DFT results

Q: What does DFT-r2SCAN give for NbPtCuZn [F-43m]?
A: The mean interband ε2 from 800 to 2500 nm is 26.

Task: estimate the r2SCAN+rVV10 result for Sn2TeSe2 [Immm].
Answer: mean interband ε2 from 800 to 2500 nm 12

Q: What does r2SCAN+rVV10 give for InZrSe2 [C2/m]?
A: The mean interband ε2 from 800 to 2500 nm is 8.9.

Task: estimate the DFT-r2SCAN result for Y3Rh4P4 [Immm].
Answer: mean interband ε2 from 800 to 2500 nm 24